r²SCAN+rVV10 predicts that orthorhombic tin monoxide (SnO) in Pca2₁, orthorhombic has a lattice constant a of 5.342 angstrom, a unit-cell parameter b of 5.619 angstrom, a c lattice constant of 5.069 angstrom, a volumetric mass density of 5.881 g cm⁻³, a nearest-neighbor distance averaged over all atoms of 2.102 angstrom and a mean interlayer spacing ⟨d⟩ of 5.619 angstrom. Experiment gives SnO (tP4, P4/nmm) a density of 6.45 g/cm³. MS0 predicts that a (110)-oriented surface of tetragonal Ti₂WRu in P4/mmm, tetragonal (6.5 Å thick film) has a theoretical energy gap of 0.00 eV. PET-MAD-S 1.6 (machine-learned potential) gives orthorhombic Cu₂HgSiSe₂Te₂ in Fmm2, orthorhombic a Debye characteristic temperature from elastic data of 217.1 K. DFT-PBEsol predicts that rhombohedral LiFePb₂O₆ in R3, rhombohedral has a formation energy of -1.27 eV atom⁻¹. DFT-r2SCAN predicts that substitutional As on the Se site (As_Se) in tetragonal Cu₂PdGeSe₄ in I4̄2m, tetragonal (substituted fraction x = 1/16) has a substitutional energy of 0.51 eV. HSE12 gives a (100)-oriented surface of orthorhombic H₂MnOCl₂ in Pnma, orthorhombic (13.3 Å thick film) an IP of 7.27 eV. SevenNet-l3i5 (machine-learned potential) gives a neutral Ir monovacancy (V_Ir) (5-fold site) in tetragonal La₂TiIr₃Si₄ in P4̄m2, tetragonal (30-atom supercell, referenced to the pure elements) an energy of formation of 1.86 eV. DFT (LDA) predicts that tetragonal ZrCrB in P4/nmm, tetragonal has a density of states within about 0.4 eV of the Fermi energy of 0.630 states/eV per atom. WC gives tetragonal HfTiSi in P4/nmm, tetragonal a theoretical energy gap of 0.00 eV. DFT-PBEsol gives a (001)-oriented surface of monoclinic NiCu in C2/m, monoclinic (12.7 Å thick film) a nearest-neighbor distance averaged over all atoms of 2.430 angstrom, an extent of the slab's atomic coordinates along the surface normal of 11.55 angstrom and a smallest interatomic separation of 2.414 angstrom. DFT-PBEsol gives a (100)-oriented surface of orthorhombic Cs₂HgClBr₃ in Immm, orthorhombic (5.4 Å thick film) an EA of 3.83 eV. r²SCAN+SOC predicts that a (100)-oriented surface of tetragonal AuAg₈ in I4/mmm, tetragonal (17.2 Å thick film) has a theoretical energy gap of 0.00 eV.